When Hf–Zr–Ba–Al–O–N glass (15.9 at.% Hf, 11.7 at.% Zr, 6.6 at.% Ba, 4.7 at.% Al, 45.9 at.% O and 15.3 at.% N) is calculated with r2SCAN with HSE06's shift (remark: a learned potential made the glass), the computed Tauc gap is 3.70 eV and the refractive index at 633 nm is 2.194.

When La15.9Ga13.7Nb7.4O63 glass is calculated with r2SCAN+rVV10 (remark: a learned potential made the glass), the density is 5.570 g/cm³, the Young's modulus is 82.4 GPa, the mean coordination of the cations is 5.82, the mean bond length is 2.235 Å and the formation energy is -2.98 eV/atom.

When CoFeZr glass (atomic ratio Co:Fe:Zr = 54:31:15) is calculated with DFT-r2SCAN (remark: a learned potential made the glass), the density is 8.062 g/cm³, the mean coordination is 12.6, the mean bond length is 2.643 Å and the formation energy is -0.0125 eV/atom.

When Ta23.7Hf4.2Al1.8O70.3 glass is calculated with DFT-r2SCAN (remark: a learned potential made the glass), the static dielectric constant is 16.6.

We ran r2SCAN with HSE06's shift on amorphous Hf72Mg23Nb5 oxide (remark: a learned potential made the glass) and found that its computed Tauc gap is 4.83 eV and its refractive index at 633 nm is 2.033.

When GaGeSe glass (atomic ratio Ga:Ge:Se = 10:49:41) is calculated with DFT-r2SCAN (remark: a learned potential made the glass), the static dielectric constant is 19.2.

We ran DFT-r2SCAN on amorphous Ta65La35 oxide (remark: a learned potential made the glass) and found that its static dielectric constant is 18.5.

We ran r2SCAN+rVV10 on In22.8Ga13.2Al4O60 glass (remark: a learned potential made the glass) and found that its density is 6.049 g/cm³, its Young's modulus is 110 GPa, its mean coordination of the cations is 5.11, its mean bond length is 2.045 Å and its formation energy is -1.99 eV/atom.